Computed values

With DD-PBE0 + transition-state theory with r²SCAN prefactors, we obtain for interstitial H in amorphous In-Ga-Zn oxide (In:Ga:Zn = 2:1:2) (161-atom sample no. 3) (remark: a learned potential made the glass; the activation energy is too high, to judge by measurements) an E$_a$ of defect diffusion in charge state +1, 100–400 °C of 1.00 eV and a log10 of the diffusion pre-exponential factor D$_0$ in cm²/s, charge state +1, 100 to 400 °C of -2.4.
Calculations on a TiN(110)/FE-Hf$_{0.5}$Zr$_{0.5}$O$_2$(001) (Pca2_1)/TiN(110) junction at zero bias (short circuit) (film thickness 8 cation planes, ordered cation arrangement, misfit strain taken up by rock-salt TiN, sharp interfaces, no domain walls, P measured from cubic fluorite) with PBEsol with a finer k-mesh on r²SCAN+rVV10 geometries (remark: the same calculation in r2SCAN+rVV10 missed its lab check; includes any change in the interface's bonding) yield a ferroelectric modulation of the electron barrier height (polarisation away from minus towards the electrode) of 1.02 eV.
With rev-vdW-DF2 on r²SCAN+rVV10 geometries, we obtain for a single Pt atom on unsupported pristine single-layer graphene at 6% equibiaxial tensile strain (remark: not checked against measurements) a ΔE‡ for passage through the sheet, relative to the landing site of 4.75 eV.
With harmonic transition-state theory on r²SCAN+rVV10//rev-vdW-DF2, we obtain for the reaction MoCp(CO)2(NO)* + H* → Mo(CO)2(NO)* + CpH* on Mo(110) (remark: the same calculation in rev-vdW-DF2 missed its lab check on barriers; only an estimate, as no saddle converged) a lg(k$_f$/s⁻¹) at 200 °C, site-normalised, unit coverages of -23.8, a lg(k$_f$/s⁻¹) at 300 °C, site-normalised, unit coverages of -17.2, a lg(k$_f$/s⁻¹) at 400 °C, site-normalised, unit coverages of -12.5 and a log10 of the reverse rate constant in s⁻¹ at 300 °C, per site at unit coverages of -10.0.